{"compound": "Ag2PbMgS4(213) surface", "space_group": "I-4", "method": "r2SCAN", "remark": "may be polar", "surface energy [J/m²]": 0.42}
{"compound": "Hf3ZrO6(021) surface", "space_group": "Cmm2", "method": "LDA", "surface energy [J/m²]": 1.88}